Simulation summary

Calculations on a nanosheet of BiSbTe3 (space group R3m, #160) (1 layer) with HSE06@PBE yield a calculated min. direct gap of 1.395 eV. Calculations on InAlPAs (space group R3m, #160) with LDA yield a calculated min. direct gap of 0.706 eV. With r²SCAN+rVV10, we obtain for scandium(III) telluride (space group R-3m, #166) a calculated min. direct gap of 1.257 eV. With PBE, we obtain for a (010)-oriented surface of SnSiO4 (space group Cmmm, #65) (16.3 Å film) a calculated min. direct gap of 1.444 eV. Calculations on InAlO3 (space group C2/m, #12) with PBE0@PBE yield a calculated min. direct gap of 5.142 eV. With PBE0@PBE, we obtain for a (010)-oriented surface of Ge2N2O (space group Cmc21, #36) (5.8 Å film) a calculated min. direct gap of 3.667 eV. Calculations on a thin (110)-oriented layer of zinc telluride (about 9 Å thick, with S for the outermost Te) with PBE yield a calculated min. direct gap of 1.083 eV. With HSE06@PBE, we obtain for a (100)-oriented surface of ZrHfO4 (space group I-4m2, #119) (8.1 Å film) a calculated min. direct gap of 6.224 eV. With r2SCAN, we obtain for a (110)-oriented surface of 3C-silicon carbide (9.3 Å film, hydrogen-capped) a calculated min. direct gap of 2.433 eV. Measurements on bulk SiC (3C, F-43m) find a smallest direct gap of 6.0 eV (298 K). With PBE, we obtain for a (110)-oriented surface of germanium (space group Ia-3, #206) (7.5 Å film, hydrogen-capped) a calculated min. direct gap of 0.517 eV. Calculations on a (010)-oriented surface of In3GaN4 (space group Cm, #8) (7.0 Å film) with PBE yield a calculated min. direct gap of 0.730 eV. Calculations on a (11-20)-oriented surface of In2AlP2As (space group P3m1, #156) (8.3 Å film) with HSE06@PBE yield a calculated min. direct gap of 2.007 eV. With HSE06, we obtain for the (001) surface of rock-salt PbS (space group Fm-3m) (5.9 Å film) a calculated min. direct gap of 2.169 eV. In experiments on bulk PbS (rocksalt, Fm-3m), the smallest direct gap is 0.41 eV (300 K). Calculations on CdGeO3 (space group R-3c) with PBEsol yield a calculated min. direct gap of 1.109 eV. Calculations on a (10-10)-oriented surface of yttrium fluoride (space group P-3m1, #164) (17.0 Å film) with PBE0@PBE yield a calculated min. direct gap of 10.23 eV. Calculations on a (010)-oriented surface of Ga5AlAs6 (space group Cm, #8) (18.3 Å film) with HSE06@PBE yield a calculated min. direct gap of 1.424 eV.